DFT results

Ti2Zr2Si3Ge (space group P1, no. 1), neutral O interstitial (O_i), 32-site supercell, all Δμ = 0 relative to the elemental phases
functional: r2SCAN
remark: doubtful: it includes the strain energy of another functional's geometry
formation energy: -1.82 eV

ordered Sn0.125Ge0.875 (space group R3m, no. 160), neutral Sn on the Ge site (SnGe) (site 6 of 7), supercell size: 32 atoms, chemical potential limit: Sn-rich
functional: PBE
remark: doubtful: it includes the strain energy of another functional's geometry
formation energy: 0.44 eV

AlNbTi2C2 (space group P3m1, no. 156), neutral missing Nb atom (VNb) (3-fold site), 48-site supercell, all Δμ = 0 relative to the elemental phases
functional: r2SCAN
remark: doubtful: it includes the strain energy of another functional's geometry
formation energy: 4.99 eV

AlLi (space group I41/amd, no. 141), neutral Al on the Li site (AlLi), biaxially strained by -0.75% in the (001) plane, supercell of 32 atoms, aluminum-rich
functional: PET-OMAD-S (machine-learned potential)
formation energy: 0.84 eV

Si2CGe (space group R3m, no. 160), neutral Ge on the Si site (GeSi) (next to 1 C), 28-site supercell, all Δμ = 0 relative to the elemental phases
functional: rSCAN
remark: doubtful: it includes the strain energy of another functional's geometry
formation energy: 0.56 eV

PdCo3Si8 (space group Cmmm), neutral Si vacancy (next to 4 Co and 6 Si), 24-atom cell, from the pure elements
functional: PW91
remark: doubtful: it includes the strain energy of another functional's geometry
formation energy: 2.05 eV

LiGe2N3 (space group Cmc21, no. 36), neutral missing Ge atom (VGe), 36-site supercell, all Δμ = 0 relative to the elemental phases
functional: PBEsol
formation energy: 9.03 eV

CuPt-type In0.5Ga0.5As, neutral missing In atom (VIn), 28-site supercell, all Δμ = 0 relative to the elemental phases
functional: r2SCAN
formation energy: 3.45 eV

Al2In2PAs3 (space group R3m, no. 160), neutral missing As atom (VAs) (next to 4 In), 32-site supercell, all Δμ = 0 relative to the elemental phases
functional: r2SCAN
remark: doubtful: it includes the strain energy of another functional's geometry
formation energy: 2.55 eV

InGa2AlO6 (space group Cm), neutral In-on-Ga antisite (4-fold site), 30-atom cell, from the pure elements
functional: PBE
formation energy: 1.67 eV

wurtzite GaAs (space group P63mc, no. 186), neutral interstitial Ga (Ga_i), supercell size: 36 atoms, chemical potential limit: As-rich
functional: rSCAN
remark: doubtful: it includes the strain energy of another functional's geometry
formation energy: 3.68 eV

HfZrGe2O8 (space group I-4), neutral Zr-on-Ge antisite (site 2 of 2), 24-atom cell, from the pure elements
functional: MACE-MPA-0 (machine-learned potential)
formation energy: -4.34 eV

ordered W0.5Mo0.5Te2 (space group P-3m1, no. 164), neutral W on the Te site (WTe) (site 2 of 4), 36-site supercell, all Δμ = 0 relative to the elemental phases
functional: rev-vdW-DF2
remark: doubtful
formation energy: 4.33 eV

ordered Ga0.2Al0.8As (space group Imm2, no. 44), neutral missing As atom (VAs) (next to 4 Al), 30-site supercell, all Δμ = 0 relative to the elemental phases
functional: PBEsol
formation energy: 3.85 eV

Al2Cu (space group P-3m1), neutral O interstitial, 27-atom cell, Al-rich
functional: LDA
remark: doubtful: it includes the strain energy of another functional's geometry
formation energy: -3.96 eV

GeSb2Se2Te2 (space group R3m), neutral Sb-on-Se antisite (next to 3 Ge), 28-atom cell, from the pure elements
functional: LDA
remark: doubtful: it includes the strain energy of another functional's geometry
formation energy: 0.71 eV

Si7C (space group Cm), neutral Si vacancy (site 3 of 7), 32-atom cell, C-rich
functional: PBEsol
formation energy: 2.58 eV

stannite SnHgCu2Se4 (space group I-42m, no. 121), neutral interstitial Se (Se_i), 32-site supercell, all Δμ = 0 relative to the elemental phases
functional: PBEsol
remark: doubtful
formation energy: 1.47 eV

LaPt5 (space group P6/mmm), neutral B interstitial, 36-atom cell, La-rich
functional: r2SCAN
remark: doubtful
formation energy: 1.53 eV

rock-salt HfN (space group Fm-3m, no. 225), neutral B interstitial (B_i), supercell size: 54 atoms, chemical potential limit: Hf-rich
functional: r2SCAN
remark: doubtful
formation energy: 3.59 eV

ordered MoS0.5Se1.5 (space group P3m1, no. 156), neutral S on the Se site (SSe) (site 1 of 3), 24-site supercell, all Δμ = 0 relative to the elemental phases
functional: r2SCAN
remark: doubtful: it includes the strain energy of another functional's geometry
formation energy: -0.50 eV

ordered Ta0.25Nb0.75N (space group P-6m2, no. 187), neutral H interstitial (H_i), 24-site supercell, all Δμ = 0 relative to the elemental phases
functional: r2SCAN
remark: doubtful: it includes the strain energy of another functional's geometry
formation energy: 0.95 eV

Sn4S4SeTe3 (space group R3m, no. 160), neutral Sn on the Te site (SnTe), 24-site supercell, all Δμ = 0 relative to the elemental phases
functional: PET-MAD-S 1.6 (machine-learned potential)
formation energy: 0.68 eV

Al3ScO6 (space group R3, no. 146), neutral missing O atom (VO) (site 1 of 2), 40-site supercell, all Δμ = 0 relative to the elemental phases
functional: PBEsol
formation energy: 6.80 eV

Sn2GeSi (space group R3m), neutral Si-on-Ge antisite, 28-atom cell, from the pure elements
functional: PBEsol
remark: doubtful: it includes the strain energy of another functional's geometry
formation energy: 0.27 eV

In3AsSb2 (space group P3m1, no. 156), neutral missing Sb atom (VSb) (site 2 of 2), 24-site supercell, all Δμ = 0 relative to the elemental phases
functional: LAK
remark: doubtful: it includes the strain energy of another functional's geometry
formation energy: 1.81 eV

HfTi3O8 (space group Pm), neutral O vacancy (site 6 of 8), 24-atom cell, from the pure elements
functional: PBE
remark: doubtful: it includes the strain energy of another functional's geometry
formation energy: 6.03 eV

In2GeSiO7 (space group Cm, no. 8), neutral H interstitial (H_i), 33-site supercell, all Δμ = 0 relative to the elemental phases
functional: revPBE
remark: doubtful: it includes the strain energy of another functional's geometry
formation energy: 1.19 eV

Zn2MnMg3O6 (space group P3m1, no. 156), neutral missing O atom (VO) (site 4 of 6), 36-site supercell, all Δμ = 0 relative to the elemental phases
functional: PBEsol
remark: not the ground state
formation energy: 3.84 eV

ordered In0.5Al0.5N (space group P3m1, no. 156), neutral missing N atom (VN) (site 1 of 8), 48-site supercell, all Δμ = 0 relative to the elemental phases
functional: PBE+D3(BJ)
remark: doubtful: it includes the strain energy of another functional's geometry
formation energy: 4.75 eV

SnSi3 (space group P3m1), neutral Sn interstitial, 36-atom cell, Sn-rich
functional: LDA
remark: doubtful: it includes the strain energy of another functional's geometry
formation energy: 1.63 eV

Zr2S3Te (space group P3m1), neutral Te vacancy, 24-atom cell, from the pure elements
functional: PET-OMat-S (machine-learned potential)
remark: doubtful: it includes the strain energy of another functional's geometry
formation energy: 1.01 eV